First-principles data

[r2SCAN+rVV10] free-standing (011) slab of monoclinic (P21/c) Hf₀.₅Zr₀.₅O₂ with 6 cation layers, Hf and Zr in alternate planes, bare (remark: not checked against measurements): average bond length d_avg of surface O coordinated to 2 metal atoms = 1.98 Å, Bader partial charge averaged over surface oxygen atoms bridging 2 cations = -1.21 e, average bond length d_avg of surface O coordinated to 3 metal atoms = 2.12 Å, Bader partial charge averaged over surface oxygen atoms bridging 3 cations = -1.33 e
[r2SCAN+rVV10] free-standing (100) slab of antipolar orthorhombic (Pbca) HfO₂ with 6 cation layers, indexed on a 10.0 × 5.2 × 5.0 Å cell, at -3% biaxial strain, bare (remark: not checked against measurements; it may have no barrier to the lower form; only metastable): average bond length d_avg of surface O coordinated to 2 metal atoms = 2.01 Å, Bader partial charge averaged over surface oxygen atoms bridging 2 cations = -1.27 e, average bond length d_avg of surface O coordinated to 3 metal atoms = 2.06 Å, Bader partial charge averaged over surface oxygen atoms bridging 3 cations = -1.30 e, average bond length d_avg of surface O coordinated to 4 metal atoms = 2.18 Å, Bader partial charge averaged over surface oxygen atoms bridging 4 cations = -1.33 e
[r2SCAN+rVV10] free-standing ZrO₂ slab (parent phase: polar orthorhombic Pca21, orientation: (001), cation layers: 6), polar axis c, with 1 H2O taken up on each face and 1 × (H⁺ taken off on the positive face and H⁺ added on the negative face) per 27 Å² cell (remark: not checked against measurements): mean cation–O bond length for 2-coordinate O on the positively polarized surface = 2.00 Å, average Bader charge on O atoms bonded to 2 cations at the positively polarized surface = -1.29 e, mean cation–O bond length for 4-coordinate O on the positively polarized surface = 2.22 Å, average Bader charge on O atoms bonded to 4 cations at the positively polarized surface = -1.37 e, average M–(μ_2-OH) bond length at the P+ surface = 2.25 Å, ⟨q_Bader⟩ for OH coordinated by 2 cations on the positive polar face = -0.71 e
[r2SCAN+rVV10] isolated Al₂O₃(100) slab of 3 cation layers built from the θ phase (C2/m), indexed on a 11.8 × 2.9 × 5.6 Å cell, bare (remark: not checked against measurements): mean cation–O bond length for 2-coordinate O on the higher-vacuum-level side = 1.67 Å, mean net atomic charge from Bader analysis for oxygen bonded to 2 cations at the surface with the higher vacuum energy level = -1.62 e, mean cation–O bond length for 3-coordinate O on the higher-vacuum-level side = 1.86 Å, mean net atomic charge from Bader analysis for oxygen bonded to 3 cations at the surface with the higher vacuum energy level = -1.67 e, mean cation–O bond length for 4-coordinate O on the higher-vacuum-level side = 1.93 Å, mean net atomic charge from Bader analysis for oxygen bonded to 4 cations at the surface with the higher vacuum energy level = -1.69 e
[r2SCAN+rVV10] freestanding anatase (I41/amd) TiO₂ (001) slab with 6 cation layers, bare (remark: not checked against measurements): average bond length d_avg of surface O coordinated to 2 metal atoms = 1.97 Å, Bader partial charge averaged over surface oxygen atoms bridging 2 cations = -1.10 e, average bond length d_avg of surface O coordinated to 3 metal atoms = 1.94 Å, Bader partial charge averaged over surface oxygen atoms bridging 3 cations = -1.19 e